Crystal, Case, Theory, Remark, Result
undercoordinated O with one Al neighbor near the interface of amorphous Al2O3 on monolayer WSe2, "1.1 Å into the amorphous Al2O3 from interface 2, total charge 0, reaction: O-H + H′2 → O-H′ + HH′", HISS, one path at one site in one model; not checked against measurements, initial-state energy E_IS referenced to the isolated neutral passivated dangling bond and H2(g) 0.05 eV; relative energy of the transition structure (zero: neutral passivated defect alone + gaseous H2) 1.89 eV; relative energy of the final state (zero = neutral passivated site alone + H2 gas) 0.05 eV
an N dangling bond (backed by two Ga and one Al) near the interface of Si3N4 on the polar faces of Al0.25Ga0.75N, "0.8 Å into the Al0.25Ga0.75N from interface 2, the N face, (000-1), of Al0.25Ga0.75N against Si3N4, total charge 0, reaction: N-H + H′2 → N-H′ + HH′", DFT (r2SCAN), one path at one site in one model; not checked against measurements, initial-state energy E_IS referenced to the isolated neutral passivated dangling bond and H2(g) 0.14 eV; relative energy of the final state (zero = neutral passivated site alone + H2 gas) 0.14 eV
"near-interface Si dangling bond (back bonds: 2 Si, 1 O) in HfSiO4 on Si(001)", "0.6 Å into the Si from interface 2, the lower (001) face of Si against HfSiO4, total charge 0, reaction: Si-H + H′2 → Si-H′ + HH′", HISS, one path at one site in one model; the same calculation in HSE06 missed its lab check, initial-state energy E_IS referenced to the isolated neutral passivated dangling bond and H2(g) 0.16 eV; relative energy of the transition structure (zero: neutral passivated defect alone + gaseous H2) 2.37 eV; relative energy of the final state (zero = neutral passivated site alone + H2 gas) 0.17 eV